First-principles data

formula, space group, system, theory, remark, result
amorphous SiCN:H with a hydrogen content of 39 at.% (simulation cell Si36N22C28H54), -, "reaction Si-CH3 + NH3 → Si-NH2 + CH4 of one molecule with one Si-CH3 bond, one typical bond, r = 1.87 Å, θ(Si–C–X) = 107°/111°/115°, nearest neighbors of attacked Si: 2 N and 2 C, of leaving C: 3 H and 1 Si", r2SCAN on r2SCAN+rVV10 geometries, the same calculation in r2SCAN+rVV10 missed its lab check on reaction energies; the glass is a bond-switching model, "energy of reaction (referenced to the free gas and pristine glass, with the byproduct desorbed to the gas phase, negative when favorable) -0.77 eV"
wurtzite ZnO, P63mc, "In on Zn's site, charge +1, no free-carrier scattering, 1e20 defects/cm³", r2SCAN + T-matrix and Boltzmann transport, this method missed its lab check on dopants that give free carriers; the defect's scattering is probably a little low, average phonon-defect scattering rate at 1.5 THz due to force-constant changes only 0.95 ns⁻¹; average phonon-defect scattering rate at 2 THz due to force-constant changes only 4.1 ns⁻¹; average phonon-defect scattering rate at 3 THz due to force-constant changes only 22 ns⁻¹; average phonon-defect scattering rate at 4 THz due to force-constant changes only 10 ns⁻¹
2H-tungsten disulphide, -, "silver interstitial defect, Δμi = 0 for all elements, relative to the elemental phases", HSE06, a lower state may be missing; not checked against measurements, "defect formation energy at mid-gap 2.28 eV; defect charge state q (EF at midgap) 1 e; defect formation energy ΔHD,q (q = +1, EF = EV) 1.48 eV; defect formation energy ΔHD,q (q = 0, EF = EV) 2.88 eV"
"RhCl(PF3)2 on Si-terminated MnP-type RhSi(011), axes b < a < c", -, -, rev-vdW-DF2, -, "zero-point energy change on adsorption (ΔZPE) -0.01 eV; Bader charge on the adsorbate (net) -1.01 e; work-function difference between the surface with and without the adsorbate, one adsorbate per 1.58 nm² 0.34 eV; highest harmonic wavenumber of the adsorbate 840 1/cm"
the gas-phase ion-pair formation e⁻ + InCl2(OPh) → InCl2⁻ + OPh⁺ + e⁻, -, -, r2SCAN-D4//ωB97X-D3(BJ), not checked against measurements, 0 K thermochemical threshold energy 7.59 eV
polar orthorhombic (Pca21) Hf0.5Zr0.5O2 with Ge on 6.25% of the cation sites and uncompensated vacancies on 3.12% of the O sites, -, "stress-free, one quasi-random Hf15Zr15Ge2O62 cell", LDA, not checked against measurements, "arithmetic mean of the Voigt and Reuss bulk moduli 165 GPa; Hill average of the shear modulus, μH 99 GPa"
reaction Ni(EtCp)* + H* → Ni* + EtCpH* on Ni/Si-terminated NiSi(111), -, EtCpH: 1-ethylcyclopentadiene, RPBE//rev-vdW-DF2, "the saddle is only one stage's, and another may be higher; DFT didn't follow the whole path", activation barrier from reactants adsorbed at infinite separation 2.01 eV
silicon, No. 227, "interstitial H atom at an intrinsic stacking fault (ISF) on (111), +1 charge state, referenced to its preferred site in the bulk", HSE06 on r2SCAN geometries (VASP), not checked against measurements, site energy at 1.6 Å from the fault center with 2 Si neighbors -0.033 eV
cubic perovskite STO, -, cobalt interstitial defect, r2SCAN, -, Bader charge of the Co atom in charge state +4 1.44 e; Bader charge of the Co atom in charge state +3 1.29 e; Bader charge of the Co atom in charge state +2 1.03 e; Bader charge of the Co atom in charge state +1 0.72 e
antiparallel PtS2 homobilayer switching from AbC AcB to AbC BaC stacking by interlayer sliding, -, "P = 2 GPa along the layer normal, ABC notation starting at the bottom, uppercase for anion sites", rev-vdW-DF2, not checked against measurements; sensitive to the choice of valence shells, barrier height along the sliding path 42.78 meV per unit cell; lateral sliding barrier divided by the in-plane cell area 3.928 meV Å⁻²; max. interlayer shear stress 964 MPa
Ta2I10(s), -, "hypothetical P-1 molecular crystal with the packing of its Nb counterpart, primitive cell with Z = 1", r2SCAN-D4//rev-vdW-DF2, the same calculation in rev-vdW-DF2 missed its lab check on differences between like compounds; melting and decomposition are ignored; the crystal's vibrations may need more k-points, vapour pressure at 25 °C expressed as log₁₀(p/Pa) -1.2; vapour pressure at 225 °C expressed as log₁₀(p/Pa) 5.4; vapour pressure at 275 °C expressed as log₁₀(p/Pa) 6.3; vapour pressure at 325 °C expressed as log₁₀(p/Pa) 7.0; T_sub(P_vap = 1 Torr) 372 K
gas-phase ligand exchange Sc(N(CH3)2)3 + AlH3 → ScH(N(CH3)2)2 + AlH2(N(CH3)2), -, -, collision-limit rate theory on PBE0-D3(BJ)//ωB97X-D3(BJ), "not checked against measurements; no saddle was found, and the real rate may be far lower; the pair may be trapped as a complex", decadic logarithm of an upper limit on the reaction rate constant in cm³ per molecule per second at 100 °C in the high-pressure limit -9.4; decadic logarithm of an upper limit on the reaction rate constant in cm³ per molecule per second at 200 °C in the high-pressure limit -9.4; decadic logarithm of an upper limit on the reaction rate constant in cm³ per molecule per second at 300 °C in the high-pressure limit -9.3; decadic logarithm of an upper limit on the reaction rate constant in cm³ per molecule per second at 400 °C in the high-pressure limit -9.3
diamond-cubic germanium, -, "bismuth–vacancy pair (E center), spin magnetic moments of 1 and 0 μB in charge states -2 and -3, respectively", HSE06, depends on the cell's size; such energies were too low in their lab check, "vertical emission energy for radiative electron capture at charge state -2 0.16 eV; E_abs for electron photoemission to the conduction band from q = -3 (vertical) 0.25 eV; vertical PL energy, valence band hole captured by the defect at q = -3 0.54 eV; vertical photoionisation energy for hole release from charge state -2 0.63 eV"
"bare Mo(110) vs. amorphous Si3N4, NH2 and NH densities 4.3 and 4.3 nm⁻²", -, "initial uptake of tricarbonyl(cycloheptatriene)molybdenum after the inhibitor bis(dimethylamino)dimethylsilane (100 Pa; a full layer wherever it stays), 10 Pa precursor partial pressure", transition-state theory on rev-vdW-DF2//r2SCAN+rVV10 (no better than guessing on published processes), "this method missed its lab check on sticking probabilities; first steps on ideal surfaces, not a film's selectivity; one patch of a glass that a learned potential made; the slab has a lower form; this approach missed its lab check on selectivity; uptake on Mo(110) is rough", log10[uptake rate on Mo(110) / uptake rate on Si3N4] at 150 °C 1.5; log10[uptake rate on Mo(110) / uptake rate on Si3N4] at 250 °C 0.8; log10[uptake rate on Mo(110) / uptake rate on Si3N4] at 350 °C 0.5
monoclinic HfO2, P21/c, interstitial Au, DD-RSH-CAM, a further charge may be stable; a lower state may be missing; the carriers may be the host's own; this method missed its lab check, highest stable charge state 3 e; lower end of the stable charge-state range -1 e
Cu(111) (clean surface), -, "(cyclopentadienyl)tris(dimethylamido)hafnium adsorbed on a full inhibitor layer of hexanethiol (bound by HexSH → C6H13S* + ½ H2; 6.1 per nm²), less one molecule per cell,, 1.48 nm² periodic slab, gas held at 10 Pa", transition-state theory on rev-vdW-DF2//r2SCAN+rVV10, not checked against measurements; with estimated vibrations, "log₁₀ of the equilibrium fractional surface coverage of the undissociated molecule at 250 °C, reactions excluded -11.0"
aqueous cleavage of the Ge-S bond of Ge(OH)3-SGeH3 (a cluster model of sulfur-passivated germanium) by H3PO4, -, "plus 3 explicit H2O, etchant conc. 1 M, proceeding associatively", ωB97M-V/SMD//B3LYP-D4, this method missed its lab check, "electronic energy of the pre-reaction complex with respect to the separated reactants -46.0 kJ/mol; electronic energy of the first transition state (Ge–O bond formation with hydrogen transfer) with respect to the isolated reactants -8.8 kJ/mol; ΔE_elec of the intermediate (adduct) vs. separated reactants -53.7 kJ/mol; E_elec(TS2, Ge–S breaking and H transfer) − E_elec(separated reactants) 20.5 kJ/mol; electronic energy of the product complex relative to the isolated reactants -27.2 kJ/mol"
beta-silicon nitride, -, "oxygen interstitial defect paired with a silicon-on-nitrogen antisite defect, charge -1, on the N site with 3 Si at 1.73 to 1.74 Å, atom: O with 2 Si at 1.64 to 1.81 Å, part of the defect", HSE06 ΔSCF on r2SCAN geometries, such values missed their lab check, O 1s binding energy minus that of oxygen substituting for nitrogen in charge state +1 -4.81 eV
cubic boron nitride, -, "silicon substituting for boron, charge state +1, free-carrier scattering neglected", HSE06 (partly with r2SCAN force constants) + T-matrix and Boltzmann transport, the same calculation in r2SCAN missed its lab check on dopants that give free carriers; the defect's scattering is probably a little low, concentration of defects at which the phonon thermal conductivity at 300 K falls by 10% 9.8e+18 cm^-3; concentration of defects at which the phonon thermal conductivity at 300 K falls by 50% 2e+20 cm^-3
Sc/Ta co-doped orthorhombic Pbcn Hf0.5Zr0.5O2 with 3.12% Sc and 3.12% Ta on the cation sites, -, "stress-free, Hf15Zr15ScTaO64 SQS supercell, one configuration", r2SCAN+rVV10, not checked against measurements, pseudocubic short-axis length 4.941 Å; intermediate-length cell edge in the pseudocubic setting 5.200 Å; long-axis lattice parameter of the pseudocubic cell 5.689 Å
N on O's site in amorphous Ga-Zn oxide (Ga:Zn = 1:1), -, "at an O site originally bonded to Ga at 1.84 Å, Ga at 1.86 Å, Zn at 1.94 Å", DD-PBE0, "a learned potential made the glass; not checked against measurements, and a related check on crystals missed; a single hole may be bound too weakly; one site in one model", effective correlation energy U 0.74 eV
perovskite SrTiO3 with 4 Sn for Ti in 8 formula units, -, "one quasi-random cell, stress-free, space group Cc", PBEsol, not checked against measurements; its symmetry isn't settled, "softest optical mode frequency at Γ (40 atoms per cell, LO-TO splitting not included) 22 1/cm; highest zone-centre optical phonon frequency in the 40-atom cell without LO-TO splitting 782 1/cm"
Mg/Ti co-substituted wurtzite Al0.67Sc0.33N with cation-site fractions of 8.33% Mg and 8.33% Ti, -, "unstressed single-domain crystal, disorder represented by a single Al24Sc16Ti4Mg4N48 quasirandom cell", r2SCAN+rVV10, functionals disagree widely, "clamped-ion piezoelectric constant e33 -0.49 C/m²; piezoelectric tensor component e33, internal-displacement contribution 3.79 C/m²"
dissociative electron attachment to gas-phase SnH2F yielding H⁻ and SnHF, -, -, B2GP-PLYP-D3(BJ)//ωB97X-D3(BJ), not checked against measurements, 0 K thermochemical threshold energy 0.91 eV